Computed values

Within r²SCAN+rVV10, the band of the C-H stretch of CH2 bonded to C and N (mixed with the antisymmetric C-H stretch of CH3 bonded to C; the higher in wavenumber of 2 such; one mode per cell) at the reacting site after the step N-H* + Hf(NEtMe)4 → N-Hf(NEtMe)3* + HNEtMe on (101) surface of α-cristobalite SiO2 with 4.9 NH2 groups per nm² (1.6 nm² supercell) (remark: such values missed their lab check in r2SCAN+rVV10; one of several forms of this termination; the product may have lower forms) is found to have a harmonic wavenumber of 3081 cm-1, an anharmonic wavenumber (Morse estimate) of 2944 cm-1 and a harmonic wavenumber with D in place of H of 2276 cm-1.